Computed values

| formula | space group | system | functional | remark | result |
|---|---|---|---|---|---|
| monoclinic HfO2 | P21/c | interstitial Ru, net spin 0 μB at charge 0 and 1 μB at charge -1, in a metastable form at charge -1 | r2SCAN meta-GGA | one charge is never the lowest (negative U); the host also self-traps holes; such values missed their lab check | emission width at 0 K (hole capture at charge -1) 0.38 eV |
| Ge-I | - | substitutional Ta impurity, spin state with total moment 1 μB for defect charge 0 and 2 μB for defect charge -1 | DD-r²SCAN | such values missed their lab check | emission width at 0 K (electron capture at charge 0) 0.05 eV; emission width at 0 K (hole capture at charge -1) 0.05 eV |
| 4H-SiC | - | Pd substitutional on Si, at the h site of Si, total magnetic moment 0 μ_B for q = +2 and 1 μ_B for q = +1 | r2SCAN meta-GGA | such values missed their lab check | emission width at 0 K (electron capture at charge +2) 0.33 eV |
| diamond cubic Si | - | defect pair of a substitutional Au impurity and a substitutional C impurity, spin state with total moment 1 μB for defect charge 0 and 2 μB for defect charge -1 | DD-r²SCAN | the spin is unsure; such values missed their lab check | emission width at 0 K (electron capture at charge 0) 0.11 eV; emission width at 0 K (hole capture at charge -1) 0.10 eV |